DFT results

When the etch step (*Si)2(*SiH)SiH + NH3(g) → (*Si)2SiH(NH2) + *SiH2 (NH3 breaking the Si-Si dimer bond) on Si(100)-(2×1), with one H on each dimer atom (1.18 nm² cell) is calculated with r²SCAN+rVV10 (remark: this method missed its lab check on barriers), the ΔE‡ relative to the adsorbed state is 0.99 eV, the transition-state energy relative to the separated reactants is 0.77 eV, the reverse barrier is 1.12 eV and the overall activation energy, taken as the largest climb from any state to a later one is 0.99 eV. When the etch step (*O)3Si(OCH3) + HF(g) → (*O)3SiF + CH3OH(g) (HF replacing OCH3) on (101)-oriented α-cristobalite SiO2 with 4.9 single surface silanol groups per square nanometer (periodic slab with a lateral area of 1.63 nm²) is calculated with HSE06-D3(BJ)//r²SCAN+rVV10 with a ωB97M-V cluster correction (remark: r2SCAN+rVV10 missed its lab check on barriers), the intrinsic activation barrier (referenced to the adsorbed reactants) is 1.17 eV, the transition-state energy relative to the separated reactants is 0.48 eV and the ΔE‡_rev (adsorbed products → TS) is 1.35 eV. When the etch step F(g) → F (on the site's own Ge), with none of the surface's bonds parted (the first reaction of F• near the Ge-Ge back bond of (*Ge)2GeF2; once the site has reacted with 1 F2) on Si0.5Ge0.5(100) (2×1) reconstruction with one F on each atom of the dimers (lateral cell area of 1.22 nm²) is calculated with r²SCAN+rVV10 (remark: this method missed its lab check on barriers; a barrierless path may exist; another bond may react more easily; its electronic state is in doubt; one random arrangement of the alloy; semilocal DFT tends to lower or remove radicals' barriers; the etchant has already bound at the start; the saddle may be that of another motion), the E_a from the initial state of the path is 0.75 eV and the transition-state energy relative to the separated reactants is -2.81 eV.